DFT results

Formula	Space group	Theory	Energy of formation [eV per atom]	observed
indium gold oxide (InAu3O2)	Pmma, No. 51	DFT-PBEsol	-0.08	-
AlB6N4As3	Cm, No. 8	AM05	-0.44	-
LiAu2PbSn2 intermetallic	R3m, No. 160	DFT-PBEsol	-0.26	-
α-sodium disulfide	-	DFT-PBE	-0.83	formation enthalpy = -94.9 kcal/mol for Na2S2 (298 K)